LaLuN2 (P4/mmm) | LDA (remark: without LO-TO splitting) | top zone-centre optical mode 432 cm^-1
EuSrSeTe (R3m) | MACE-MPA-0 (machine-learned potential) (remark: without LO-TO splitting) | top zone-centre optical mode 133 cm^-1
WMoS4, 2D sheet, biaxial strain ε∥ = +1% | Stillinger-Weber (force field) (remark: without LO-TO splitting) | top zone-centre optical mode 498 cm^-1
gamma-gallium monoselenide | PET-OMAD-S+D3(BJ) (machine-learned potential) (remark: without LO-TO splitting) | top zone-centre optical mode 307 cm^-1 [lab value: highest zone-centre phonon = 307.4 cm⁻¹ (γ, single crystal, 298 K, A1 mode, Raman scattering)]
HfGeO4 (Pmmn) | MACE-MPA-0 (machine-learned potential) (remark: doubtful: it relaxed to a cell whose proportions differ from the given one's by over 8%; without LO-TO splitting) | top zone-centre optical mode 725 cm^-1
ZrHf2TaSi8 (C222) | PET-OMat-S (machine-learned potential) (remark: without LO-TO splitting) | top zone-centre optical mode 377 cm^-1
magnesium tin nitride (P3m1), biaxially strained by -2% in the (0001) plane | MACE-MPA-0+D3(BJ) (machine-learned potential) (remark: without LO-TO splitting) | top zone-centre optical mode 661 cm^-1
Al3P2As (P3m1), biaxially strained by +0.75% in the (10-10) plane | PET-MAD-S 1.6 (machine-learned potential) (remark: without LO-TO splitting) | top zone-centre optical mode 433 cm^-1
hexagonal close-packed elemental magnesium, biaxially strained by -3.6% in the (11-20) plane | MACE-MPA-0 (machine-learned potential) (remark: without LO-TO splitting) | top zone-centre optical mode 251 cm^-1 [lab value: unstrained Mg (hcp, P63/mmc): highest zone-centre phonon = 7.23 THz (290 K, Γ3+ mode, from force-constant fit to measured phonon data)]
Hf2TaNi2Si3 (Cm) | SevenNet-0 (machine-learned potential) (remark: without LO-TO splitting) | top zone-centre optical mode 421 cm^-1
WRuIrCo (Pmmm), uniaxial ε_[100] = +1.5%, ε⊥ = 0 | MACE-MPA-0 (machine-learned potential) (remark: without LO-TO splitting) | top zone-centre optical mode 193 cm^-1
CdHgTe2 (P3m1), P = 2 GPa | PW91 (remark: without LO-TO splitting) | top zone-centre optical mode 154 cm^-1
Ta3Mo3C2N (P3) | SevenNet-l3i5 (machine-learned potential) (remark: without LO-TO splitting) | top zone-centre optical mode 522 cm^-1
In6GaAlN8 (P3m1) | GFN1-xTB (tight binding) (remark: without LO-TO splitting) | top zone-centre optical mode 490 cm^-1
RhO2, sheet | GGA-PBE (remark: without LO-TO splitting) | top zone-centre optical mode 528 cm^-1
carbon (Fd-3m), biaxially strained by +3% in the (001) plane | r2SCAN+D3(BJ)-ATM (remark: without LO-TO splitting) | top zone-centre optical mode 1280 cm^-1 [lab value: unstrained C (diamond, Fd-3m): highest zone-centre phonon = 1332 cm⁻¹ (single crystal, Raman)]
Pt3Cu3SnSb (Pmm2) | SevenNet-l3i5 (machine-learned potential) (remark: without LO-TO splitting) | top zone-centre optical mode 180 cm^-1
WTeO6 (Pmma) | MACE-MPA-0 (machine-learned potential) (remark: without LO-TO splitting) | top zone-centre optical mode 935 cm^-1
Ca6BiSiN2 (Fm-3m) | LDA (remark: without LO-TO splitting) | top zone-centre optical mode 430 cm^-1
WMoN2 (Pnnm) | PET-OMat-S (machine-learned potential) (remark: without LO-TO splitting) | top zone-centre optical mode 608 cm^-1
fluorite-type scandium(II) hydride (Fm-3m), (001) in-plane biaxial strain of +3%, no out-of-plane cell relaxation | PET-OMAD-S (machine-learned potential) (remark: without LO-TO splitting) | top zone-centre optical mode 1133 cm^-1
rocksalt niobium(III) nitride | LDA (remark: without LO-TO splitting) | top zone-centre optical mode 419 cm^-1
InGaS2 (P-6m2) | SevenNet-l3i5+D3(BJ) (machine-learned potential) (remark: without LO-TO splitting) | top zone-centre optical mode 307 cm^-1
BaAu4S6 (R-3m) | PET-MAD-S 1.6 (machine-learned potential) (remark: without LO-TO splitting) | top zone-centre optical mode 326 cm^-1